Calculated properties

Crystal  Space group  System  Functional  Result
ReAl  Pm-3m  on the lattice of MnAl  r2SCAN meta-GGA  bulk modulus B0 245 GPa
Mg₅SnSTeSe₄  No. 8  -  DFT (PBEsol)  average Mg-site bond length (6 nearest neighbors) 2.777 angstrom